Task: estimate the r2SCAN result for the (Al_{Si}–Si_{Hf}) defect complex in tetragonal HfSiO₄ in I4₁/amd (ground-state configuration in each charge state) (remark: the supercell may bias an open shell's anisotropy; not checked against measurements).
Answer: lowest of the three principal elastic dipole components, charge -2, Fermi level pinned to the VBM (positive = lattice dilation) 6.1 eV, middle principal elastic dipole moment at charge -2, Fermi level at VBM (sign convention: positive expands the crystal) 12.7 eV and elastic dipole tensor, max. principal value (q = -2, EF at VBM, > 0 for expansion) 22.7 eV

Q: What does r2SCAN give for Mg on Zr's site next to Si on Zr's site in monoclinic ZrO2 in P21/c (in its lowest form at each charge) (remark: not checked against measurements)?
A: The lowest of the three principal elastic dipole components, charge -2, Fermi level pinned to the VBM (positive = lattice dilation) is -9.7 eV, the middle principal elastic dipole moment at charge -2, Fermi level at VBM (sign convention: positive expands the crystal) is 3.8 eV and the elastic dipole tensor, max. principal value (q = -2, EF at VBM, > 0 for expansion) is 8.8 eV.

Q: What does HSE06 give for a substitutional vanadium impurity at the Si site in sinoite (Si₂N₂O) (ground-state configuration in each charge state) (remark: the supercell may bias an open shell's anisotropy; not checked against measurements)?
A: The lowest principal elastic dipole moment at charge 0 (positive sign: defect expands the lattice) is 2.8 eV, the P2 (q = 0), elastic dipole tensor eigenvalue with P1 ≤ P2 ≤ P3 (positive for expansion) is 7.0 eV and the P1 in the 0 charge state (elastic dipole principal values ordered P1 ≥ P2 ≥ P3, positive for dilatation of the crystal) is 9.0 eV.

Task: estimate the DD-r²SCAN result for the (C_{O}–F_{O}) defect complex in sapphire (Al₂O₃) (ground-state configuration in each charge state) (remark: the spin is unsure; the supercell may bias an open shell's anisotropy; not checked against measurements).
Answer: lowest of the three principal elastic dipole components, charge +1, Fermi level pinned to the VBM (positive = lattice dilation) 4.8 eV, middle principal elastic dipole moment at charge +1, Fermi level at VBM (sign convention: positive expands the crystal) 7.1 eV and elastic dipole tensor, max. principal value (q = +1, EF at VBM, > 0 for expansion) 22.5 eV

Q: What does r2SCAN give for the (Sn_{Si}–Va_{Si}) defect complex in alpha-quartz SiO₂ (ground-state configuration in each charge state) (remark: depends on the cell's size; not checked against measurements)?
A: The lowest principal elastic dipole moment at charge 0 (positive sign: defect expands the lattice) is -13.2 eV, the P2 (q = 0), elastic dipole tensor eigenvalue with P1 ≤ P2 ≤ P3 (positive for expansion) is 2.0 eV and the P1 in the 0 charge state (elastic dipole principal values ordered P1 ≥ P2 ≥ P3, positive for dilatation of the crystal) is 5.6 eV.

Q: What does r2SCAN give for La on Hf's site next to Y on Hf's site in HfO2 in Pca21 (in its lowest form at each charge) (remark: the pair may not be bound; not checked against measurements)?
A: The lowest of the three principal elastic dipole components, charge -2, Fermi level pinned to the VBM (positive = lattice dilation) is 24.9 eV, the middle principal elastic dipole moment at charge -2, Fermi level at VBM (sign convention: positive expands the crystal) is 30.2 eV and the elastic dipole tensor, max. principal value (q = -2, EF at VBM, > 0 for expansion) is 40.7 eV.

Task: estimate the HSEsol result for the (Cd_{Ga}–Liᵢ) defect complex in wurtzite GaN (ground-state configuration in each charge state) (remark: not checked against measurements).
Answer: lowest principal elastic dipole moment at charge 0 (positive sign: defect expands the lattice) 15.0 eV, P2 (q = 0), elastic dipole tensor eigenvalue with P1 ≤ P2 ≤ P3 (positive for expansion) 15.8 eV and P1 in the 0 charge state (elastic dipole principal values ordered P1 ≥ P2 ≥ P3, positive for dilatation of the crystal) 16.3 eV

Task: estimate the HSEsol result for the (Be_{Si}–P_{C}) defect complex in 4H-SiC (ground-state configuration in each charge state) (remark: the spin is unsure; not checked against measurements).
Answer: lowest of the three principal elastic dipole components, charge +1, Fermi level pinned to the VBM (positive = lattice dilation) -1.5 eV, middle principal elastic dipole moment at charge +1, Fermi level at VBM (sign convention: positive expands the crystal) 13.1 eV and elastic dipole tensor, max. principal value (q = +1, EF at VBM, > 0 for expansion) 16.0 eV

Q: What does HSE06 give for the (Be_{Ga}–S_{As}) defect complex in CuAu-I ordered In₀.₅Ga₀.₅As in P4̄m2 (ordered alloy, ground-state structure in each charge state) (remark: not checked against measurements)?
A: The lowest principal elastic dipole moment at charge 0 (positive sign: defect expands the lattice) is -7.7 eV, the P2 (q = 0), elastic dipole tensor eigenvalue with P1 ≤ P2 ≤ P3 (positive for expansion) is -7.4 eV and the P1 in the 0 charge state (elastic dipole principal values ordered P1 ≥ P2 ≥ P3, positive for dilatation of the crystal) is -6.7 eV.

Q: What does HSE06 give for the (Sc_{Al}–Zr_{Al}) defect complex in 2H-AlN (ground-state configuration in each charge state) (remark: not checked against measurements)?
A: The lowest of the three principal elastic dipole components, charge -1, Fermi level pinned to the VBM (positive = lattice dilation) is 6.6 eV, the middle principal elastic dipole moment at charge -1, Fermi level at VBM (sign convention: positive expands the crystal) is 32.7 eV and the elastic dipole tensor, max. principal value (q = -1, EF at VBM, > 0 for expansion) is 32.7 eV.

Task: estimate the r2SCAN result for the (B_{C}–Cᵢ) defect complex in cubic diamond (C) (ground-state configuration in each charge state).
Answer: lowest of the three principal elastic dipole components, charge +1, Fermi level pinned to the VBM (positive = lattice dilation) 16.9 eV, middle principal elastic dipole moment at charge +1, Fermi level at VBM (sign convention: positive expands the crystal) 26.9 eV and elastic dipole tensor, max. principal value (q = +1, EF at VBM, > 0 for expansion) 50.9 eV

Q: What does HSE06 give for the point defect Sᵢ in 3C-GaP (most stable configuration on the diffusion path) (remark: not checked against measurements)?
A: The lowest principal elastic dipole moment at charge 0 (positive sign: defect expands the lattice) is 4.7 eV, the P2 (q = 0), elastic dipole tensor eigenvalue with P1 ≤ P2 ≤ P3 (positive for expansion) is 6.6 eV and the P1 in the 0 charge state (elastic dipole principal values ordered P1 ≥ P2 ≥ P3, positive for dilatation of the crystal) is 23.6 eV.

Q: What does HSE06 give for the (N_{O}–Hᵢ) defect complex in alpha-quartz GeO₂ (ground-state configuration in each charge state) (remark: not checked against measurements)?
A: The lowest principal elastic dipole moment at charge 0 (positive sign: defect expands the lattice) is -0.3 eV, the P2 (q = 0), elastic dipole tensor eigenvalue with P1 ≤ P2 ≤ P3 (positive for expansion) is 0.5 eV and the P1 in the 0 charge state (elastic dipole principal values ordered P1 ≥ P2 ≥ P3, positive for dilatation of the crystal) is 2.9 eV.

Q: What does r2SCAN give for the point defect Os_{Sn} in rutile SnO₂ in P4₂/mnm (ground-state configuration in each charge state) (remark: the supercell may bias an open shell's anisotropy; not checked against measurements)?
A: The lowest of the three principal elastic dipole components, charge +1, Fermi level pinned to the VBM (positive = lattice dilation) is -8.0 eV, the middle principal elastic dipole moment at charge +1, Fermi level at VBM (sign convention: positive expands the crystal) is -5.5 eV and the elastic dipole tensor, max. principal value (q = +1, EF at VBM, > 0 for expansion) is -3.2 eV.

Q: What does HSE06 give for the (N_{O}–Si_{Y}) defect complex in cubic Y₂O₃ in Ia3̄ (ground-state configuration in each charge state) (remark: not checked against measurements)?
A: The lowest principal elastic dipole moment at charge 0 (positive sign: defect expands the lattice) is -13.7 eV, the P2 (q = 0), elastic dipole tensor eigenvalue with P1 ≤ P2 ≤ P3 (positive for expansion) is -12.2 eV and the P1 in the 0 charge state (elastic dipole principal values ordered P1 ≥ P2 ≥ P3, positive for dilatation of the crystal) is -8.8 eV.

Task: estimate the HSE06 result for Au on Si's site next to Te on Si's site in diamond cubic Si in Fd-3m (in its lowest form at each charge).
Answer: lowest principal elastic dipole moment at charge 0 (positive sign: defect expands the lattice) 4.8 eV, P2 (q = 0), elastic dipole tensor eigenvalue with P1 ≤ P2 ≤ P3 (positive for expansion) 11.4 eV and P1 in the 0 charge state (elastic dipole principal values ordered P1 ≥ P2 ≥ P3, positive for dilatation of the crystal) 13.5 eV